When IrAuF6 [R-3] is calculated with GGA-PBEsol, the volume is 14.0 A^3/atom. When ScAlSi2 [P-3m1] is calculated with PBEsol+U, the volume is 17.5 A^3/atom. When CdTe2O5 [C2/c] is calculated with GGA-PBEsol, the volume is 15.8 A^3/atom. When Y2Ga4ScAlN8 [Amm2] is calculated with GGA-PBEsol, the volume is 13.0 A^3/atom. When Co2Au6Ni [Fmmm] is calculated with EAM (force field), the volume is 15.0 A^3/atom. We ran WC on Fe3AlSn2 [P6/mmm] and found that its volume is 16.4 A^3/atom. We ran r2SCAN meta-GGA on KGaGeO4 [I-4] (I-4 order with 100% unlike pairs) and found that its volume is 16.1 A^3/atom. When Mg2NiSe4 [Imma] is calculated with r2SCAN meta-GGA, the volume is 22.0 A^3/atom.